[optB86b-vdW on r²SCAN geometries] IrSi (space group Pnma), dissolved Cr, rich limits set by the pure elements or spontaneous vacancies, ignoring other compounds (remark: the same calculation in r2SCAN missed its lab check): Q (V_Ir mechanism, equilibrium, Ir-rich, from the most stable site) = 4.38 eV, equilibrium activation energy Q for diffusion via Ir vacancies in the Si-rich limit, measured from its lowest-energy site = 3.08 eV